DFT results

Task: estimate the optB88-vdW//rev-vdW-DF2 result for the reaction cyclo[C(C)CHCHCHCH]* + O* → cyclo[C(C)CCHCHCH]* + OH* on Ir(111) (remark: the same calculation in rev-vdW-DF2 missed its lab check).
Answer: Ea relative to separately adsorbed reactants 1.56 eV